r²SCAN gives Mo2C (No. 164) a plasma energy ħω_p of 6.64 eV, a √⟨v_F²⟩ of 6.86 ×10⁵ m/s, a figure of merit ρ0λ of 7.82 ×10⁻¹⁶ Ω m², a min. plasma freq. of 6.10 eV, a plasma frequency along the direction where it is highest of 7.59 eV and a ρλ product along the best axis of 6.29 ×10⁻¹⁶ Ω m².
r²SCAN predicts that La2RhPd (No. 12) has a plasma energy ħω_p of 4.10 eV, a √⟨v_F²⟩ of 5.12 ×10⁵ m/s, a figure of merit ρ0λ of 15.8 ×10⁻¹⁶ Ω m², a min. plasma freq. of 3.69 eV, a plasma frequency along the direction where it is highest of 4.52 eV and a ρλ product along the best axis of 13.1 ×10⁻¹⁶ Ω m².